DFT results

compound, space group, theory, formation energy per atom [eV atom⁻¹]
tetragonal La2FeRuAs2O2, "P-4m2, #115", r2SCAN, -2.01